Simulation summary

| compound | symmetry | case | functional | calculated band gap E_g [eV] |
|---|---|---|---|---|
| Si3Sn4 | R3m | - | DFT-HSE06 | 0.0 |
| Sb3ScSe4Te2 | Cm | -2% uniaxial strain along [010] | rev-vdW-DF2 | 0.4 |
| ordered Sr0.5Ca0.5PbSe2 | Imma | - | DFT (LDA) | 1.7 |
| AsHgSbSr2 | Cmc2_1 | -0.5% biaxial strain in the (001) plane | evGW0@r²SCAN | 0.4 |